Calculated properties

Within r²SCAN+U, tetragonal PtMnO₄ (#109) (element: Mn) is found to have a field gradient Vzz at Mn of 2.47 10²¹ V/m², an asymmetry η of the gradient at Mn of 0.19, a quadrupole coupling of ⁵⁵Mn of 19.73 MHz and a frequency of ⁵⁵Mn's highest NQR line of 5.88 MHz.

KLiMn2P2 (P4/nmm) (element: Mn) was studied in r²SCAN, where its field gradient Vzz at Mn equals 2.53 10²¹ V/m², its asymmetry η of the gradient at Mn equals 0.11, its quadrupole coupling of ⁵⁵Mn equals 20.22 MHz and its frequency of ⁵⁵Mn's highest NQR line equals 6.05 MHz.